Calculated properties

compound & symmetry & case & functional & lowest photon energy hν with α ≥ 10 μm⁻¹ [eV] & reflectance at 589 nm [%] & index of refraction n for 589 nm light & 589 nm extinction coefficient & index of refraction n for 193 nm light & 193 nm extinction coefficient \\
\hline
GaNaTe2 & P-4m2, no. 115 & +1% biaxial strain in the (001) plane, other dimensions held & PBE0 & 3.447 & 19.19 & 2.554 & 0.105 & 2.448 & 1.636 \\
cubic F6KRb2Y & Fm-3m, #225 & - & B3LYP & 9.529 & 2.766 & 1.399 & 0.000 & 1.469 & 0.000 \\
BaHfSe3 & Amm2 & - & hybrid DFT (HSE06) & 1.789 & 31.44 & 3.372 & 0.749 & 1.846 & 1.256 \\
NO$_{2}$SrTa & Pmc2$_{1}$, #26 & - & TPSS & 2.727 & 22.74 & 2.785 & 0.305 & 1.699 & 1.175 \\
Mn$_{3}$SeTe$_{3}$Zn & P3m1, #156 & constrained to the Cd$_{3}$ZnSeTe$_{3}$ lattice & DFT-PBEsol & 2.236 & 30.03 & 3.386 & 0.344 & 1.559 & 2.006 \\
HfN$_{2}$Zn & I4$_{1}$/amd, #141 & - & DFT (r2SCAN) & 3.333 & 26.47 & 3.119 & 0.001 & 1.871 & 1.572 \\
InGa2AlSb4 & Fmm2 & - & hybrid DFT (HSE06) & 1.951 & 41.98 & 4.504 & 0.869 & 0.941 & 2.562 \\
BeCaO$_{2}$ & I-42d, #122 & +1.5% (001) biaxial strain & hybrid DFT (HSE06) & 7.388 & 7.880 & 1.780 & 0.000 & 2.084 & 0.000 \\